Task: estimate the r2SCAN on HSE06 geometries result for a defect pair of an interstitial hydrogen atom and substitutional selenium on the arsenic site in cubic gallium monoarsenide (charge +1, spin 1/2, about C3v symmetry, nucleus: As with 4 Ga at 2.42 to 2.45 Å, 4.61 Å from the atom with the most spin, mean of 3 alike) (remark: this charge is never the stable one).
Answer: CQ(⁷⁵As) -10.0 MHz and integrated spin magnetization in the atom's Voronoi volume 0.036 electrons